First-principles data

harmonic transition-state theory on rev-vdW-DF2 predicts that the reaction SiCl3N(CH3)2* → SiCl2N(CH3)2* + Cl* on Si-terminated tetragonal WSi2(112) (remark: this method missed its lab check on barriers) has a log10 of the forward rate coefficient in s⁻¹ at 200 °C of 5.7, a log10 of the forward rate coefficient in s⁻¹ at 300 °C of 6.9, a log10 of the forward rate coefficient in s⁻¹ at 400 °C of 7.7, a common logarithm of the rate constant of the back reaction in s⁻¹ per site, at 300 °C and unit coverages of -6.0 and a log10 of the reactive sticking coefficient at 300 °C of -3.7.
harmonic transition-state theory on r²SCAN+rVV10//rev-vdW-DF2 predicts that the reaction MoH(EtCp)* → Mo(EtCp)* + H* on Mo(110) (remark: the same calculation in rev-vdW-DF2 missed its lab check on barriers) has a log10 of the forward rate coefficient in s⁻¹ at 200 °C of 7.0, a log10 of the forward rate coefficient in s⁻¹ at 300 °C of 8.2, a log10 of the forward rate coefficient in s⁻¹ at 400 °C of 9.1 and a common logarithm of the rate constant of the back reaction in s⁻¹ per site, at 300 °C and unit coverages of 8.5.
harmonic transition-state theory on optB88-vdW//rev-vdW-DF2 gives the reaction COH* → OH* + C* on Ni/Si-terminated NiSi(010) (axes b < a < c) (remark: the same calculation in rev-vdW-DF2 missed its lab check on barriers) a log10 of the forward rate coefficient in s⁻¹ at 200 °C of 7.8, a log10 of the forward rate coefficient in s⁻¹ at 300 °C of 8.6, a log10 of the forward rate coefficient in s⁻¹ at 400 °C of 9.2 and a common logarithm of the rate constant of the back reaction in s⁻¹ per site, at 300 °C and unit coverages of -2.6.
harmonic transition-state theory on optB88-vdW//rev-vdW-DF2 predicts that *AlCl2 + *CuCl → *AlCl3 + *Cu on Al-terminated θ-phase CuAl2(001) (remark: the same calculation in rev-vdW-DF2 missed its lab check on barriers) has a log10 of the forward rate coefficient in s⁻¹ per surface site at 200 °C, for unit coverages of the reactants of 7.9, a log10 of the forward rate coefficient in s⁻¹ per surface site at 300 °C, for unit coverages of the reactants of 8.8 and a log10 of the forward rate coefficient in s⁻¹ per surface site at 400 °C, for unit coverages of the reactants of 9.3.
harmonic transition-state theory on r²SCAN+rVV10//rev-vdW-DF2 predicts that SiHOC(CH3)(CHC(CH3)(O))* → SiOC(CH3)(CHC(CH3)(O))* + H* on Ru(0001) (remark: the same calculation in rev-vdW-DF2 missed its lab check on barriers) has a log10 of the forward rate coefficient in s⁻¹ at 200 °C of 12.1, a log10 of the forward rate coefficient in s⁻¹ at 300 °C of 12.3, a log10 of the forward rate coefficient in s⁻¹ at 400 °C of 12.5 and a common logarithm of the rate constant of the back reaction in s⁻¹ per site, at 300 °C and unit coverages of 10.4.
harmonic transition-state theory on optB88-vdW//rev-vdW-DF2 gives SiBrCl* → SiCl* + Br* on the Si/Ti-terminated C54-TiSi2(131) surface (lattice parameters a < b < c) (remark: the same calculation in rev-vdW-DF2 missed its lab check on barriers; further bonds break past the saddle) a log10 of the forward rate coefficient in s⁻¹ at 200 °C of 12.3, a log10 of the forward rate coefficient in s⁻¹ at 300 °C of 12.3, a log10 of the forward rate coefficient in s⁻¹ at 400 °C of 12.3 and a common logarithm of the rate constant of the back reaction in s⁻¹ per site, at 300 °C and unit coverages of 10.1.
harmonic transition-state theory on r²SCAN+rVV10//rev-vdW-DF2 gives the reaction Ir(acac)* + H* → Ir* + Hacac* on Al/Ir-terminated IrAl(110) (Hacac: acetylacetone (enol), acac: acetylacetonate) (remark: the same calculation in rev-vdW-DF2 missed its lab check on barriers) a log10 of the forward rate coefficient in s⁻¹ per surface site at 200 °C, for unit coverages of the reactants of -8.0, a log10 of the forward rate coefficient in s⁻¹ per surface site at 300 °C, for unit coverages of the reactants of -4.3, a log10 of the forward rate coefficient in s⁻¹ per surface site at 400 °C, for unit coverages of the reactants of -1.8 and a common logarithm of the rate constant of the back reaction in s⁻¹ per site, at 300 °C and unit coverages of 5.5.
harmonic transition-state theory on RPBE//rev-vdW-DF2 gives scission of surface-bound CCCCC into surface-bound CCCC and a carbon adatom on the Al termination of Al3Ti(110) a log10 of the forward rate coefficient in s⁻¹ at 200 °C of 0.6, a log10 of the forward rate coefficient in s⁻¹ at 300 °C of 2.8, a log10 of the forward rate coefficient in s⁻¹ at 400 °C of 4.3 and a common logarithm of the rate constant of the back reaction in s⁻¹ per site, at 300 °C and unit coverages of 10.1.
harmonic transition-state theory on r²SCAN+rVV10//rev-vdW-DF2 gives the reaction CO* → C* + O* on Rh(111) precovered with 4.0 CHC per nm² (1.01 nm² cell) (remark: the same calculation in rev-vdW-DF2 missed its lab check on clean surfaces' barriers; the surface itself rearranges; the barrier may be too high, as the path starts above the reactants' lowest state; the layer rearranges into a higher form than its reference, and a lower one may exist; the slab's lower magnetic state isn't used) a log10 of the forward rate coefficient in s⁻¹ at 200 °C of -26.3, a log10 of the forward rate coefficient in s⁻¹ at 300 °C of -19.6 and a log10 of the forward rate coefficient in s⁻¹ at 400 °C of -14.8.
harmonic transition-state theory on r²SCAN+rVV10//rev-vdW-DF2 predicts that AlBrI3* → AlBrI2* + I* on Al/Sc-terminated Al3Sc(111) (remark: the same calculation in rev-vdW-DF2 missed its lab check on barriers) has a log10 of the forward rate coefficient in s⁻¹ at 200 °C of 9.8, a log10 of the forward rate coefficient in s⁻¹ at 300 °C of 10.2, a log10 of the forward rate coefficient in s⁻¹ at 400 °C of 10.6 and a common logarithm of the rate constant of the back reaction in s⁻¹ per site, at 300 °C and unit coverages of 1.8.
harmonic transition-state theory on rev-vdW-DF2 predicts that the reaction Ir(acac)(CO)2* → Ir(CO)2* + acac* on Si-terminated IrSi(011) (axes b < a < c) (acac: acetylacetonate) (remark: this method missed its lab check on barriers) has a log10 of the forward rate coefficient in s⁻¹ at 200 °C of 12.2, a log10 of the forward rate coefficient in s⁻¹ at 300 °C of 12.5, a log10 of the forward rate coefficient in s⁻¹ at 400 °C of 12.7, a common logarithm of the rate constant of the back reaction in s⁻¹ per site, at 300 °C and unit coverages of 1.8 and a log10 of the reactive sticking coefficient at 300 °C of 0.0.
harmonic transition-state theory on r²SCAN+rVV10//rev-vdW-DF2 gives the reaction CF* → C* + F* on Ir(111) (remark: the same calculation in rev-vdW-DF2 missed its lab check on barriers) a log10 of the forward rate coefficient in s⁻¹ at 200 °C of -3.5, a log10 of the forward rate coefficient in s⁻¹ at 300 °C of -0.6, a log10 of the forward rate coefficient in s⁻¹ at 400 °C of 1.4 and a common logarithm of the rate constant of the back reaction in s⁻¹ per site, at 300 °C and unit coverages of 3.1.
harmonic transition-state theory on rev-vdW-DF2 predicts that decomposition of adsorbed CH3N(C)CH2C to adsorbed CH3NC and adsorbed CH2C on Al/Co-terminated CoAl(110) (remark: this method missed its lab check on barriers) has a log10 of the forward rate coefficient in s⁻¹ at 200 °C of 4.2, a log10 of the forward rate coefficient in s⁻¹ at 300 °C of 6.0, a log10 of the forward rate coefficient in s⁻¹ at 400 °C of 7.3 and a common logarithm of the rate constant of the back reaction in s⁻¹ per site, at 300 °C and unit coverages of 2.5.
harmonic transition-state theory on optB88-vdW//rev-vdW-DF2 gives the elementary step cyclo[CCCCHCHCH]* ⟶ CCHCHCHCC* on the Al-terminated (100) facet of RuAl (remark: the same calculation in rev-vdW-DF2 missed its lab check on barriers; only an estimate, as no saddle converged) a log10 of the forward rate coefficient in s⁻¹ at 200 °C of -10.4, a log10 of the forward rate coefficient in s⁻¹ at 300 °C of -6.3, a log10 of the forward rate coefficient in s⁻¹ at 400 °C of -3.4 and a log10 kr (s⁻¹) for the reverse reaction at 300 °C of 5.3.
harmonic transition-state theory on optB88-vdW//rev-vdW-DF2 gives the surface reaction HCO_ads → CO_ads + H_ads on tetragonal MoSi2(110) terminated by both Mo and Si atoms (remark: the same calculation in rev-vdW-DF2 missed its lab check on barriers) a log10 of the forward rate coefficient in s⁻¹ at 200 °C of 3.5, a log10 of the forward rate coefficient in s⁻¹ at 300 °C of 5.4, a log10 of the forward rate coefficient in s⁻¹ at 400 °C of 6.7 and a common logarithm of the rate constant of the back reaction in s⁻¹ per site, at 300 °C and unit coverages of 0.5.
harmonic transition-state theory on RPBE//rev-vdW-DF2 gives the elementary step CoH(PF3)4* + * → CoH(PF3)3* + PF3* on Si-terminated CoSi2(111) (remark: the reactant is unbound in this method, so this means little) a log10 of the forward rate coefficient in s⁻¹ at 200 °C of -4.8, a log10 of the forward rate coefficient in s⁻¹ at 300 °C of -1.5 and a log10 of the forward rate coefficient in s⁻¹ at 400 °C of 0.8.
harmonic transition-state theory on RPBE//rev-vdW-DF2 predicts that the reaction Al(N(CH3)2)2(CH3O)* → Al(N(CH3)2)(CH3O)* + N(CH3)2* on Al-terminated Al3Ta(110) has a log10 of the forward rate coefficient in s⁻¹ at 200 °C of 6.1, a log10 of the forward rate coefficient in s⁻¹ at 300 °C of 7.5, a log10 of the forward rate coefficient in s⁻¹ at 400 °C of 8.6, a common logarithm of the rate constant of the back reaction in s⁻¹ per site, at 300 °C and unit coverages of 8.4 and a log10 of the reactive sticking coefficient at 300 °C of -0.1.
harmonic transition-state theory on r²SCAN+rVV10//rev-vdW-DF2 gives the elementary step Cu(acac)2* + H* → Cu(acac)* + acacH* over Cu(111) (Hacac: acetylacetone (enol), acac: acetylacetonate) (remark: the same calculation in rev-vdW-DF2 missed its lab check on barriers; the saddle is only one stage's, and another may be higher; DFT didn't follow the whole path) a log10 of the forward rate coefficient in s⁻¹ per surface site at 200 °C, for unit coverages of the reactants of 3.8, a log10 of the forward rate coefficient in s⁻¹ per surface site at 300 °C, for unit coverages of the reactants of 5.3, a log10 of the forward rate coefficient in s⁻¹ per surface site at 400 °C, for unit coverages of the reactants of 6.4 and a common logarithm of the rate constant of the back reaction in s⁻¹ per site, at 300 °C and unit coverages of 7.3.
harmonic transition-state theory on RPBE//rev-vdW-DF2 predicts that the elementary step COOH* + * → CO* + OH* on Si-terminated TaSi2(10-12) (remark: the surface itself rearranges) has a log10 of the forward rate coefficient in s⁻¹ at 200 °C of 2.4, a log10 of the forward rate coefficient in s⁻¹ at 300 °C of 4.2, a log10 of the forward rate coefficient in s⁻¹ at 400 °C of 5.5 and a common logarithm of the rate constant of the back reaction in s⁻¹ per site, at 300 °C and unit coverages of -6.0.
harmonic transition-state theory on r²SCAN+rVV10//rev-vdW-DF2 predicts that Pt(CH2CHCH2)(ads) → Pt(ads) + CH2CHCH2(ads) on PtSi(011) (Si termination, axis order b < a < c) (remark: the same calculation in rev-vdW-DF2 missed its lab check on barriers) has a log10 of the forward rate coefficient in s⁻¹ at 200 °C of 7.2, a log10 of the forward rate coefficient in s⁻¹ at 300 °C of 8.1, a log10 of the forward rate coefficient in s⁻¹ at 400 °C of 8.7 and a common logarithm of the rate constant of the back reaction in s⁻¹ per site, at 300 °C and unit coverages of 11.5.
harmonic transition-state theory on r²SCAN+rVV10//rev-vdW-DF2 gives the decomposition of adsorbed SiCl2OCH(CH2N(CH3)2)(CH3) to adsorbed dmap and SiCl2 on Ni-terminated δ-phase Ni2Si(100) (lattice parameters b < a < c) (dmap: 1-dimethylamino-2-propoxide) (remark: the same calculation in rev-vdW-DF2 missed its lab check on barriers; the barrier may be too low, as DFT didn't follow the whole path) a log10 of the forward rate coefficient in s⁻¹ at 200 °C of -1.4, a log10 of the forward rate coefficient in s⁻¹ at 300 °C of 1.1, a log10 of the forward rate coefficient in s⁻¹ at 400 °C of 2.8 and a common logarithm of the rate constant of the back reaction in s⁻¹ per site, at 300 °C and unit coverages of 4.1.
harmonic transition-state theory on optB88-vdW//rev-vdW-DF2 predicts that the decomposition of adsorbed BHOCH(CH2N(CH3)2)(CH3) to adsorbed 1-dimethylamino-2-propoxide and adsorbed BH on Ni(111) (dmap: 1-dimethylamino-2-propoxide) (remark: the same calculation in rev-vdW-DF2 missed its lab check on barriers) has a log10 of the forward rate coefficient in s⁻¹ at 200 °C of -1.1, a log10 of the forward rate coefficient in s⁻¹ at 300 °C of 1.4, a log10 of the forward rate coefficient in s⁻¹ at 400 °C of 3.1 and a common logarithm of the rate constant of the back reaction in s⁻¹ per site, at 300 °C and unit coverages of 6.2.
harmonic transition-state theory on optB88-vdW//rev-vdW-DF2 predicts that the dissociation of CCC* into C2* and C* on Si-terminated RhSi(011) (MnP structure, lattice parameters b < a < c) (remark: the same calculation in rev-vdW-DF2 missed its lab check on barriers) has a log10 of the forward rate coefficient in s⁻¹ at 200 °C of -10.1, a log10 of the forward rate coefficient in s⁻¹ at 300 °C of -6.0, a log10 of the forward rate coefficient in s⁻¹ at 400 °C of -3.1 and a common logarithm of the rate constant of the back reaction in s⁻¹ per site, at 300 °C and unit coverages of 1.6.
harmonic transition-state theory on rev-vdW-DF2 gives SiHOH(ads) → SiOH(ads) + H(ads) on the W(110) surface (remark: this method missed its lab check on barriers) a log10 of the forward rate coefficient in s⁻¹ at 200 °C of 12.9, a log10 of the forward rate coefficient in s⁻¹ at 300 °C of 12.9, a log10 of the forward rate coefficient in s⁻¹ at 400 °C of 12.9 and a common logarithm of the rate constant of the back reaction in s⁻¹ per site, at 300 °C and unit coverages of 9.3.
harmonic transition-state theory on rev-vdW-DF2 gives SiFI2* → SiI2* + F* on Co/Si-terminated CoSi(100) (remark: this method missed its lab check on barriers) a log10 of the forward rate coefficient in s⁻¹ at 200 °C of -4.0, a log10 of the forward rate coefficient in s⁻¹ at 300 °C of -1.0, a log10 of the forward rate coefficient in s⁻¹ at 400 °C of 1.1 and a common logarithm of the rate constant of the back reaction in s⁻¹ per site, at 300 °C and unit coverages of 0.2.
harmonic transition-state theory on RPBE//rev-vdW-DF2 predicts that dissociation of adsorbed SiFI3 into SiI3* and F* on Si-terminated Mo3Si(110) has a log10 of the forward rate coefficient in s⁻¹ at 200 °C of -2.3, a log10 of the forward rate coefficient in s⁻¹ at 300 °C of 0.4, a log10 of the forward rate coefficient in s⁻¹ at 400 °C of 2.4, a common logarithm of the rate constant of the back reaction in s⁻¹ per site, at 300 °C and unit coverages of -2.6 and a log10 of the reactive sticking coefficient at 300 °C of -10.6.
harmonic transition-state theory on rev-vdW-DF2 gives the reaction Mo(CH3NCH2)(N(CH3)2)3* → Mo(N(CH3)2)3* + CH3NCH2* on Mo/N-terminated β-Mo2N(001) (remark: this method missed its lab check on barriers) a log10 of the forward rate coefficient in s⁻¹ at 200 °C of 7.7, a log10 of the forward rate coefficient in s⁻¹ at 300 °C of 8.6, a log10 of the forward rate coefficient in s⁻¹ at 400 °C of 9.2 and a common logarithm of the rate constant of the back reaction in s⁻¹ per site, at 300 °C and unit coverages of -5.7.
harmonic transition-state theory on r²SCAN+rVV10//rev-vdW-DF2 gives the reaction TiCp2* → Ti(cyclo[CCHCHCHCH])(Cp)* + H* on N/Ti-terminated TiN(100) (remark: the same calculation in rev-vdW-DF2 missed its lab check on barriers) a log10 of the forward rate coefficient in s⁻¹ at 200 °C of 7.1, a log10 of the forward rate coefficient in s⁻¹ at 300 °C of 8.1, a log10 of the forward rate coefficient in s⁻¹ at 400 °C of 8.8 and a common logarithm of the rate constant of the back reaction in s⁻¹ per site, at 300 °C and unit coverages of 7.3.